Simulation summary

Task: estimate the DFT-HSE06 result for trigonal LaLiCdAs2 (P3m1) (+0.75% biaxial strain in the (0001) plane).
Answer: volume 24 Å³/atom

Task: estimate the DFT-r2SCAN result for trigonal Nb3Si5C8 (P3m1).
Answer: volume 12 Å³/atom

Q: What does PET-OMat-S (machine-learned potential) give for trigonal MgPb3Sn2Te6 (P3m1)?
A: The volume is 33 Å³/atom.

Q: What does HSE06+D3 give for triclinic C4H8N2O2Se (P-1) (+3% uniaxial strain along [010])?
A: The volume is 10 Å³/atom.

Task: estimate the DFT-HSE06 result for trigonal ScAl6BN8 (P3m1).
Answer: volume 10 Å³/atom

Q: What does SevenNet-0 (machine-learned potential) give for CrRu2MgZn (Pmmn) (+2.25% biaxial strain in the (100) plane)?
A: The volume is 14 Å³/atom.

Task: estimate the DFT-r2SCAN result for tetragonal Hf9Pd11 (I4/m) (at 4 GPa).
Answer: volume 17 Å³/atom

Q: What does MACE-MPA-0 (machine-learned potential) give for LaLu5IrSe2 (Amm2)?
A: The volume is 25 Å³/atom.

Q: What does DFT-r2SCAN give for CaIrFeGe2 (I-4m2) (remark: doubtful)?
A: The volume is 18 Å³/atom.

Task: estimate the MACE-MPA-0 (machine-learned potential) result for tetragonal Tl2Ag2SeS (P4mm).
Answer: volume 26 Å³/atom

Task: estimate the DFT-r2SCAN result for hexagonal Zr5CdPb3 (P63/mcm).
Answer: volume 23 Å³/atom

Q: What does DFT-PBEsol give for monoclinic Si4CSn3 (Cm)?
A: The volume is 21 Å³/atom.